Computed values

compound; symmetry; system; method; remark; result
Sn4Hg2SeS2Te3; Pm; -; PBE0-1/3; doubtful: it includes the strain energy of another functional's geometry; energy of mixing from Sn4Hg2S3Te3 and Sn4Hg2Se3Te3 in the Pm structure 3.213 meV/atom
Be2Zn2Te3S; Cm; -; PBEsol; -; "longitudinal speed of sound in a polycrystal 4.416 km/s; transverse speed of sound in a polycrystal 2.449 km/s; elastic Debye temperature 286.3 K"
Co5Ni2 (001) surface; C2/m; t_film = 5.4 Å; PBEsol; -; surface energy 3.0 J/m²
Mg2Ge2PSb2As; C2; -; HSE06; -; elastic Debye temperature 277.2 K
CsRbTe3 (110) surface; Cmc2_1; t_film = 20.5 Å; PBEsol; -; theoretical band gap 0.7 eV
L12 YPd3; -; -; MS1; -; "density of states within about 0.2 eV of the Fermi level 0.610 states/eV per atom; mean Fermi velocity 4.004 10⁵ m/s"
CaCoF4 (101) surface; I4_1/a; t_film = 9.4 Å; CHGNet 0.3.0 (machine-learned potential); -; surface energy 0.4 J/m²
Ga3P2As; P6_3mc; substitutional cadmium on the gallium site (next to 1 As and 3 P), 1-in-24 replacement; MN15; doubtful; "net spin moment of the cell 0.000 μB; largest spin moment on one atom 0.000 μB"
damiaoite (PtIn2); -; substitutional lead on the indium site, 1-in-16 replacement; LDA; -; density of states within about 0.4 eV of the Fermi level 0.434 states/eV per atom
trirutile Ta2VO6; -; substitutional platinum on the tantalum site, 1-in-8 replacement; r²SCAN; not the ground state; "lattice constant a 4.735 Å; lattice constant c 9.135 Å; mean distance from the doped site to its 6 nearest neighbours 2.057 Å; change in volume per atom -1.294 %"
La3LuO6; Pm; neutral vacant lanthanum site (site 2 of 3), supercell size: 30 atoms; r²SCAN; -; "mean outward shift of the defect site's first shell of neighbours 0.227 Å; largest shift of a host atom 0.809 Å"
CaY2Au3; P4/mmm; Ni substituting for Au (14-fold site), 1 in 12; HSE06; -; substitution energy 1.3 eV